Q: What does r2SCAN+rVV10 give for ordered Ba2.5Sr0.5As2 in #71?
A: The N(EF) is 0.020 per eV per atom.

Task: estimate the r²SCAN result for the V-Cr-Ir compound V14CrIr in #65.
Answer: ⟨q_Bader⟩(V) 0.19 e, ⟨q_Bader⟩(Cr) -0.36 e and ⟨q_Bader⟩(Ir) -2.29 e